A regular C-C bond with added O (charge +2; 0.9 Å into the 4H-SiC from the interface at the Si face (0001) of 4H-SiC; nearest its centre are C at 1.1 Å, C at 1.1 Å and H at 1.7 Å) in a stack of SiO2 on the {0001} faces of 4H-SiC (structural model 4) was studied in PBEsol on HSE06 geometries (remark: atoms' shifts narrowly missed their lab check; one small model of the interface; atoms move off their sites; the passivant doesn't stay bonded at the defect; a bond of the stack has broken; the named bond stays whole, and another breaks), where its initial-state C 1s binding-energy shift caused by the defect (one atom 1.1 Å from the defect's centre, the lower in value of 2 sorts there) equals 1.02 eV, its initial-state C 1s binding-energy shift caused by the defect (one atom 1.1 Å from the defect's centre, the higher in value of 2 sorts there) equals 1.57 eV, its initial-state C 1s binding-energy shift caused by the defect (one atom 2.2 Å from the defect's centre) equals 0.92 eV, its initial-state C 1s binding-energy shift caused by the defect (one atom 2.3 Å from the defect's centre) equals 1.35 eV, its initial-state Si 2p binding-energy shift caused by the defect (mean over 2 atoms 2.8 Å from the defect's centre, the lower in value of 2 sorts there) equals 1.65 eV and its initial-state Si 2p binding-energy shift caused by the defect (one atom 2.8 Å from the defect's centre, the higher in value of 2 sorts there) equals 1.73 eV. Within r2SCAN+rVV10 on rev-vdW-DF2 geometries, an ordered monolayer of the silanetriol C11H24O3Si (O-H* + R-Si(OH)3 → O-Si(OH)2R* + H2O, R = undec-10-enyl) on (0001) surface of β-Si3N4 with OH and NH coverages of 6.0 and 6.0 nm⁻² (molecular coverage 2 nm⁻², 1 per periodic cell) (remark: this kind of calculation missed its lab check; such changes were mostly too negative; the silanes aren't cross-linked) is found to have a change in work function on coating (the step in the vacuum level, with no band bending) of -0.36 eV. A C atom (in C8H20N2Si; bonded to 3 H and C; one of 4 alike) of reacted SiH2(NEt2)2 (split into C8H20N2Si (on O and Ru) and 2 × H (on Ru)) on Ru(0001)-(2×2) with 0.25 ML of O in hcp sites (θ = 0.57 nm⁻²) was studied in PBEsol ΔSCF on r2SCAN+rVV10 geometries (remark: not checked against measurements; other products may be lower), where its core-level C 1s binding-energy shift (relative to C bonded to 3 H and C in gaseous SiH2(NEt2)2, after adding the adsorbate-free surface's work function) equals -0.16 eV. A C atom (bonded to H and 2 C; one of 3 alike) of intact adsorbed pyridine on aminated m-HfO2(001) with 3.8 bridging NH2/nm² and 3.8 bridging OH/nm² (θ = 0.95 nm⁻²) was studied in r2SCAN ΔSCF on r2SCAN+rVV10 geometries (remark: not checked against measurements; the surface is metastable, as it has a lower form), where its initial-state part of the C 1s shift (relative to C bonded to H and 2 C in gaseous pyridine, a mean over 3 such atoms) equals 0.63 eV.